Simulation summary

La3Ni3Ge2 in Cmcm, No. 63 | DFT (r2SCAN) | real permittivity ε′ at 633 nm -0.81 | imaginary permittivity ε″ at 633 nm 17
Sc4GeN3 in P6_3/mmc, No. 194 | DFT (r2SCAN) | atomic volume 13 Å³ per atom
Ta4VW5 in P4/mmm, No. 123 | DFT (r2SCAN) | atomic volume 16 Å³ per atom
ScNiAl2 in Cmcm | DFT (r2SCAN) | enthalpy of formation -0.7 eV/atom
C11H16ClN5O2 in Cc | r2SCAN+rVV10 | main component Vzz of the EFG tensor at Cl 33.5 ×10²¹ V/m² | EFG asymmetry parameter η at the Cl site 0.22 | magnitude of CQ(Cl) 66.1 MHz | highest Cl NQR frequency 33.3 MHz
K3NaPa2Te6 in C2/m, No. 12 | r2SCAN+rVV10 | mean K Bader volume 22.5 Å³ | mean Na Bader volume 10.4 Å³ | mean Pa Bader volume 23.6 Å³ | mean Te Bader volume 52.0 Å³
BaS4O13 in C2/c, No. 15 | DFT (r2SCAN) | elastic tensor component C44 12.4 GPa | elastic tensor component C55 19.5 GPa | elastic tensor component C66 19.7 GPa | elastic tensor component C15 6.5 GPa | elastic tensor component C25 5.3 GPa | elastic tensor component C35 8.3 GPa
CrMn2Fe in P4/mmm, No. 123 | DFT (r2SCAN) | shortest Cr–Mn distance 2.53 Å | shortest Mn–Fe distance 2.53 Å
Mn3(P2O7)2 in P1 | r2SCAN+U | shear modulus 25.6 GPa | Young modulus 63.1 GPa | Poisson ratio 0.23 | ρ 2.90 g/cc | modulus of hydrostatic compression 22.3 GPa | universal elastic anisotropy (AU) 5.5
V6CrCo in Pm-3 | DFT (r2SCAN) | magnetization M 0.0 Bohr magnetons per atom
Ta12Cr in R-3m, No. 166 | DFT (r2SCAN) | Ta 5d partial density of states at the Fermi level per eV per Ta atom 0.50 | Cr 3d partial density of states at the Fermi level per eV per Cr atom 0.66
B4TeO8 in C2/c | hybrid DFT (HSE06) | calculated E_gap 5.5 eV
Y6O5F8 in C222, No. 21 | DFT (r2SCAN) | mean Bader effective charge QB of Y 2.31 e | mean Bader effective charge QB of O -1.44 e | mean Bader effective charge QB of F -0.83 e
Cu3NiO(PO4)2 in P2_1/c, No. 14 | r2SCAN+U | energy above hull (E_hull) 0.0 meV/atom | ρ 4.75 g/cc
Ni2Cu in I4/mmm, No. 139 | DFT (r2SCAN) | Ni 3d PDOS per atom integrated over occupied states 8.8 | centroid of the occupied Ni 3d PDOS (EF = 0) -2.15 eV | Cu 3d PDOS per atom integrated over occupied states 9.8 | centroid of the occupied Cu 3d PDOS (EF = 0) -2.97 eV
PbPtO4 in C2/m, No. 12 | r2SCAN+rVV10 | calculated smallest direct gap 1.64 eV | calculated Eg (with SOC) 1.26 eV
BiGaTeO6 in P312, No. 149 | r2SCAN shifted to the HSE06 gap + spin-orbit coupling | refractive index extrapolated to infinite wavelength 2.15 | ε∞ 4.62 | optical constant n at 589 nm 2.24 | birefringence in the long-wavelength limit 0.019 | birefringence at a wavelength of 589 nm 0.028 | Abbe number (νd) 16
PbHgF6 in R-3 | DFT (r2SCAN) | enthalpy of formation -1.9 eV/atom
BaNiSbH2 in P6_3/mmc, No. 194 | DFT (r2SCAN) | ρλ along the worst axis 19.0 ×10⁻¹⁶ Ω m²
AgMgVO4 in I-4, No. 82 | DFT (r2SCAN) | shear modulus 15.5 GPa | Young modulus 42.8 GPa | Poisson ratio 0.38 | ρ 3.80 g/cc | modulus of hydrostatic compression 60.4 GPa | universal elastic anisotropy (AU) 0.27
TiPdAuAl in F-43m, No. 216 | DFT (r2SCAN) | Ti 3d partial density of states at the Fermi level per eV per Ti atom 1.32 | Pd 4d partial density of states at the Fermi level per eV per Pd atom 0.25 | Au 5d partial density of states at the Fermi level per eV per Au atom 0.15 | Al 3p partial density of states at the Fermi level per eV per Al atom 0.31
Ba3Fe2O5Te in P4/mmm, No. 123 | DFT (r2SCAN) | K/G 1.80 | longitudinal wave velocity 4.93 km s⁻¹ | transverse sound velocity 2.78 km s⁻¹ | average sound speed v_avg 3.10 km s⁻¹ | θD 352 K | minimum phonon thermal conductivity 0.85 W m⁻¹ K⁻¹
Y2SnTe4 in C2/m, No. 12 | r2SCAN+rVV10 | atomic volume 35 Å³ per atom
MgV2O4 in P1, No. 1 | r2SCAN+U | enthalpy of formation -2.6 eV/atom
Au3Sn2Ge2 in C2/m | DFT (r2SCAN) | Au 5d partial density of states at the Fermi level per eV per Au atom 0.074 | Sn 5s partial density of states at the Fermi level per eV per Sn atom 0.064 | Sn 5p partial density of states at the Fermi level per eV per Sn atom 0.47 | Ge 4s partial density of states at the Fermi level per eV per Ge atom 0.047 | Ge 4p partial density of states at the Fermi level per eV per Ge atom 0.28
Ba2Pt4CuSb3 in P-4m2, No. 115 | DFT (r2SCAN) | absorptive part of the interband relative permittivity at 0.5 eV 36 | absorptive part of the interband relative permittivity at 0.75 eV 23 | absorptive part of the interband relative permittivity at 1 eV 16 | absorptive part of the interband relative permittivity at 1.25 eV 14 | absorptive part of the interband relative permittivity at 1.5 eV 16 | absorptive part of the interband relative permittivity at 2 eV 13
TmNiGe2 in Cmcm, No. 63 | DFT (r2SCAN) | plasma frequency ωp 4.65 eV | rms band velocity at the Fermi level 6.13 ×10⁵ m/s | resistivity–mean free path product (ρλ) 15.0 ×10⁻¹⁶ Ω m² | minimum plasma energy ħω_p 3.55 eV | maximum plasma frequency 5.19 eV | ρλ along the most favorable axis 12.5 ×10⁻¹⁶ Ω m²
LaMg8Ir4 in I4/mmm, No. 139 | DFT (r2SCAN) | elastic tensor component C11 179 GPa | elastic tensor component C12 39.1 GPa | elastic tensor component C13 63.3 GPa | elastic tensor component C33 180 GPa | elastic tensor component C44 26.9 GPa | elastic tensor component C66 20.8 GPa
Ca3IrGa3 in C2/m, No. 12 | DFT (r2SCAN) | Ir 5d PDOS per atom integrated over occupied states 8.3 | centroid of the occupied Ir 5d PDOS (EF = 0) -2.45 eV | Ga 4s PDOS per atom integrated over occupied states 1.4 | centroid of the occupied Ga 4s PDOS (EF = 0) -6.25 eV | Ga 4p PDOS per atom integrated over occupied states 2.7 | centroid of the occupied Ga 4p PDOS (EF = 0) -2.05 eV
C18H24CuN6O6 in P-1, No. 2 | hybrid DFT (HSE06) | calculated smallest direct gap 3.56 eV
Tl2PaCl6 in P2_1/c, No. 14 | r2SCAN+rVV10 | size of the spin moment per protactinium atom with spin-orbit interaction included 0.84 μB
Mn5Fe4O12 in P-1 | r2SCAN+U | atomic volume 11 Å³ per atom